DFT results

Ag4SiGeSe5S (space group #8) by DFT-r2SCAN => energy of formation -0.26 eV/atom
ZrSn2Se4Te2 (space group P3m1) by DFT (LDA) (remark: doubtful: it includes the strain energy of another functional's geometry) => energy of formation -0.53 eV/atom
ReSTe (space group #216) by DFT-r2SCAN => energy of formation -0.46 eV/atom
Hf2Zr2GeSi (space group C2) by BLYP (remark: doubtful: it includes the strain energy of another functional's geometry) => energy of formation -0.55 eV/atom
RuGaGe (space group #216) by SevenNet-l3i5 (machine-learned potential) => energy of formation -0.16 eV/atom
BaYAgSTeSe (space group #36) by PET-OMAD-S (machine-learned potential) => energy of formation -1.51 eV/atom
Al3AsSb2 (space group #115) by PET-OMAD-S (machine-learned potential) => energy of formation -0.20 eV/atom
NbCr3 (space group #71) by MACE-MPA-0 (machine-learned potential) => energy of formation 0.14 eV/atom
SrMgSF2 (space group P4mm) by DFT-r2SCAN => energy of formation -3.23 eV/atom
ordered Hf0.5Ti0.5Se2 (space group #10) by r2SCAN+D3(BJ) => energy of formation -1.41 eV/atom
ScTaP2 (space group #166) by DFT-HSE06 (remark: doubtful: it includes the strain energy of another functional's geometry) => energy of formation -1.18 eV/atom
HfInS (space group #129) by DFT-HSE06 (remark: doubtful: it includes the strain energy of another functional's geometry) => energy of formation -0.79 eV/atom
MgZrAuAg (space group #216) by DFT-HSE06 => energy of formation -0.39 eV/atom
Fe2RuCd3 (space group P4/mmm) by AM05 (remark: doubtful: it includes the strain energy of another functional's geometry) => energy of formation 0.45 eV/atom
Sr2PdGa3 (space group #187) by DFT-PBEsol => energy of formation -0.57 eV/atom
ordered PbSi0.25Ge0.75 (space group #25) by DFT-r2SCAN => energy of formation 0.23 eV/atom